Calculated properties

- SiH3SiH2 adsorbed on Ni-terminated δ-Ni2Si(100) (axes b < a < c): rev-vdW-DF2 (remark: a bond is so stretched that an adsorbate may be little more than its pieces) minimum adsorbate–surface Si–Ni distance 2.21 Å, shortest Si(adsorbate)–Si(surface) bond length 2.92 Å, minimum adsorbate–surface H–Ni distance 1.59 Å, longest Si-H bond length in the adsorbate 1.70 Å